Within SevenNet-0 (machine-learned potential), RuIrAu2 (space group I-4m2) is found to have a ΔE_f of 0.46 eV per atom. B2 cobalt monosilicide (-2.25% equibiaxial strain in (001), other strain components zero) was studied in hybrid DFT (HSE06), where its computed energy band gap equals 0.00 eV. CaMo2O5 (space group Pmmn) (on the lattice of CaV2O5) was studied in DFT-PBEsol (remark: without LO-TO splitting), where its highest optical phonon frequency at Γ equals 796 cm-1. Within hybrid DFT (HSE06), rock salt magnesium selenide (uniaxial strain ∥ [001]: +2.4%) is found to have a computed energy band gap of 2.48 eV. In experiments on unstrained MgSe (zinc blende, F-43m), the band gap is 4.05 eV (300 K). 1T-MnSe2 (space group P-3m1) was studied in hybrid DFT (HSE06), where its D(E) averaged from about 0.2 eV below to about 0.2 eV above E_F equals 0.239 states/eV per atom, its spin polarisation near the Fermi level equals 93.07 % and its maximum atom-resolved spin moment equals 3.779 Bohr magnetons. Experimentally, MnSe2 (pyrite, Pa-3) has an ordered moment of 5 μB (for Mn). hexagonal CuGa2PdTi2 (space group P-6m2) was studied in hybrid DFT (HSE06) (remark: doubtful: it includes the strain energy of another functional's geometry), where its ΔE_f equals -0.52 eV per atom. chalcostibite copper antimony disulphide (under biaxial strain of -1.2% in the (100) plane) was studied in N12-SX, where its computed energy band gap equals 1.57 eV. Experimentally, unstrained CuSbS2 (Pnma) has a band gap of 1.5 eV (approximate). monoclinic At2I (space group C2) was studied in r2SCAN+D3(BJ), where its volume equals 46.5 A^3/atom. In5AlN4As2 (space group P3m1) was studied in hybrid DFT (HSE06), where its ΔE_f equals -0.01 eV per atom. tetragonal BaGa2SiZn (space group I-4m2) was studied in DFT (r2SCAN), where its volume equals 21.5 A^3/atom. Within rev-vdW-DF2, Pd4SnBi (space group F-43m) is found to have a minimum optical phonon frequency ω_min at the Γ point (imaginary modes negative) of -93.36 cm-1. Within DFT (LDA), rhombohedral AlSe (aluminium monoselenide) (space group R3m) is found to have a computed energy band gap of 1.09 eV. Within r2SCAN+rVV10, rhombohedral GePbSi3 (space group R3m) is found to have a D(E) averaged from about 0.2 eV below to about 0.2 eV above E_F of 0.120 states/eV per atom. Within HSE12s, Cs2LiInCl6 (space group Fm-3m) (at 1 GPa) is found to have a computed lowest direct bandgap of 4.593 eV. tetragonal F4MgRbTl (space group I4mm) (under biaxial strain of -2.4% in the (001) plane) was studied in HSE06+BSE, where its lowest direct exciton binding energy equals 0.906 eV, its first bright exciton energy E_X equals 4.257 eV and its refractive index at λ = 589 nm from the Bethe–Salpeter equation equals 1.829. Within DFT (r2SCAN), orthorhombic As2O3Zr3 (space group Cmcm) is found to have a harmonic mean of the directional hole effective masses of 0.760 mₑ. Within DFT-PBEsol, cubic MgMo2Se4 (space group Fd-3m) (remark: not the ground state) is found to have a total magnetic moment per atom of 0.76 μB per atom. monoclinic SSb2SeTe (space group P21/m) was studied in r2SCAN+D3(BJ), where its volume equals 28.9 A^3/atom. Within DFT-PBEsol, cubic RhZn7 (space group Fm-3m) is found to have a volume of 13.5 A^3/atom. Within MACE-MPA-0 (machine-learned potential), tetragonal Li2O4SbTl (space group I-42m) is found to have a minimum optical phonon frequency ω_min at the Γ point (imaginary modes negative) of 73.19 cm-1. Within DFT (r2SCAN), monoclinic Cs2Te5 (space group C2/m) is found to have an electron effective mass of 0.32 mₑ. Within TM, Al6PAs5 (space group P-4m2) is found to have an electron effective mass of 0.31 mₑ. Within EAM (force field), orthorhombic TaW2 (space group Cmcm) (remark: without LO-TO splitting) is found to have a highest optical phonon frequency at Γ of 214 cm-1. NiAs-type PtSn (space group P63/mmc) was studied in SOGGA, where its ΔE_f equals -0.61 eV per atom. Measurements on PtSn (P63/mmc) find a formation enthalpy of -117 kJ/mol (NiAs type, 298 K).